Simulation summary

r2SCAN+rVV10//rev-vdW-DF2 predicts that CH2OH adsorbed on the Ru(0001) surface at an ethylbenzene precoverage of 1.3 nm⁻² (1.59 nm² cell, PhEt: ethylbenzene) (remark: the same calculation in rev-vdW-DF2 missed its lab check on clean surfaces; the clean surface's cell may differ in width) has a ΔΔE_ads vs. clean surface (positive = weaker binding) of 0.07 eV. RPBE//rev-vdW-DF2 predicts that atomic Cl adsorbed on Ni/Si-terminated NiSi(111) precovered with 1.9 acac per nm² (1.54 nm² cell, acac: acetylacetonate) (remark: the same calculation in rev-vdW-DF2 missed its lab check on clean surfaces; the clean surface's cell may differ in width) has a ΔΔE_ads vs. clean surface (positive = weaker binding) of 0.08 eV. RPBE//rev-vdW-DF2 gives Ir(EtCp)(cod) adsorbed on Ir(111) precovered with 5.6 NH per nm² (1.61 nm² cell, cod: 1,5-cyclooctadiene) (remark: the same calculation in rev-vdW-DF2 missed its lab check on clean surfaces; the layer has a lower arrangement that the search missed; the search may have missed a lower arrangement of the layer; it binds differently on the clean surface) a ΔΔE_ads vs. clean surface (positive = weaker binding) of 0.21 eV. optB88-vdW//rev-vdW-DF2 gives O-precovered Rh(111) (11.9 O per nm²) with adsorbed O2 (in-plane cell area 1.01 nm²) (remark: the same calculation in rev-vdW-DF2 missed its lab check on clean surfaces; an adsorbed state may be short-lived) a ΔΔE_ads vs. clean surface (positive = weaker binding) of 1.38 eV. r2SCAN+rVV10//rev-vdW-DF2 gives atomic H adsorbed on Al/Ni-terminated NiAl(110) precovered with 3.7 (Cp) per nm² (1.64 nm² cell) (remark: the same calculation in rev-vdW-DF2 missed its lab check on clean surfaces; the clean surface's cell may differ in width) a ΔΔE_ads vs. clean surface (positive = weaker binding) of 0.02 eV. RPBE//rev-vdW-DF2 predicts that O-precovered Mo(110) (10.7 O per nm²) with adsorbed Mo(C6H6) (in-plane cell area 1.12 nm²) (remark: the same calculation in rev-vdW-DF2 missed its lab check on clean surfaces; the layer has a lower arrangement that the search missed; it binds differently on the clean surface) has a ΔΔE_ads vs. clean surface (positive = weaker binding) of 0.28 eV. optB88-vdW//rev-vdW-DF2 predicts that atomic H adsorbed on Si-terminated CoSi2(111) precovered with 2.0 Co(Cp) per nm² (in-plane cell area 1.49 nm²) (remark: the same calculation in rev-vdW-DF2 missed its lab check on clean surfaces; the clean surface's cell may differ in width) has a ΔΔE_ads vs. clean surface (positive = weaker binding) of 0.12 eV. optB88-vdW//rev-vdW-DF2 predicts that PF3 adsorbed on Co/Si-terminated CoSi(100) precovered with 15.4 Si per nm² (1.56 nm² cell) (remark: the same calculation in rev-vdW-DF2 missed its lab check on clean surfaces; the layer is metastable; the clean surface's cell may differ in width; it binds differently on the clean surface) has a ΔΔE_ads vs. clean surface (positive = weaker binding) of 1.49 eV. rev-vdW-DF2 predicts that CH adsorbed on Si-terminated tetragonal MoSi2(112) precovered with 7.3 Si per nm² (1.24 nm² cell) (remark: this method missed its lab check on clean surfaces; the surface itself rearranges; the search may have missed a lower arrangement of the layer) has a ΔΔE_ads vs. clean surface (positive = weaker binding) of 0.34 eV.